rhombohedral LaCuO3, +2.4% uniaxial strain along [11-20], other dimensions held
functional: PBEsol
density of states within about 0.2 eV of the Fermi level: 0.280 states/eV per atom
energy relative to the unstrained cell: 4.654 meV/atom
uniaxial stress, positive in tension: 5.569 GPa

cadmium nitride (P-3m1, #164)
functional: HSE06
density of states within about 0.2 eV of the Fermi level: 0.058 states/eV per atom

HfMo2VC4 (hafnium molybdenum vanadium carbide) (I4/mmm, #139)
functional: TM
density of states within about 0.2 eV of the Fermi level: 0.530 states/eV per atom

La2YO3 (lanthanum yttrium oxide) (P-3m1, #164)
functional: HSE06
density of states within about 0.2 eV of the Fermi level: 0.408 states/eV per atom
shear modulus (Hill average): 72.52 GPa
Young's modulus (Hill average): 184.4 GPa
elastic constant C11: 234.7 GPa
elastic constant C12: 64.67 GPa
elastic constant C13: 108.5 GPa

Ta-W-Co compound Ta2WCo (Fm-3m, #225)
functional: r²SCAN
density of states within about 0.2 eV of the Fermi level: 0.515 states/eV per atom
mean Fermi velocity: 4.105 10⁵ m/s
spin polarisation near the Fermi level: 57.96 %
largest spin moment on one atom: 1.447 μB

IrSnTe4 (iridium tin telluride) (C2/m, #12), +3% uniaxial strain along [001]
functional: rev-vdW-DF2
density of states within about 0.2 eV of the Fermi level: 0.466 states/eV per atom

Zr4Au (I4/mmm)
functional: PBEsol+SOC
density of states within about 0.2 eV of the Fermi level: 0.931 states/eV per atom

ZrHfN2 (Pmmn)
functional: LDA (VWN)
density of states within about 0.2 eV of the Fermi level: 0.307 states/eV per atom

SrMg2Zn2Ga2 (R-3m)
functional: PBEsol
density of states within about 0.2 eV of the Fermi level: 0.273 states/eV per atom
shear modulus (Hill average): 39.91 GPa
Young's modulus (Hill average): 94.85 GPa
elastic constant C11: 125.5 GPa
elastic constant C12: 30.79 GPa
elastic constant C13: 19.17 GPa

HfZrTiTe6 (hafnium zirconium titanium telluride) (P3m1, #156)
functional: HSE12+SOC
density of states within about 0.2 eV of the Fermi level: 0.181 states/eV per atom

Zr3S5Te (P3m1, #156)
functional: r²SCAN+rVV10
density of states within about 0.2 eV of the Fermi level: 0.200 states/eV per atom

Hg2Cu3S3Te2 (R3m, #160)
functional: LDA
density of states within about 0.2 eV of the Fermi level: 0.617 states/eV per atom